compound & space group & case & method & dimensionless electron–phonon coupling λ$_{el}$-ph & electron mean free path at 300 K [nm] \\
\hline
Ta$_6$MoRh & Cmmm, #65 & - & DFT-r2SCAN & 0.445 & 7.402 \\
TiCu$_2$Ga & Fm$\bar{3}$m, #225 & lattice parameters set to TiCu$_2$Al values & DFT-PBEsol & 0.331 & 5.901 \\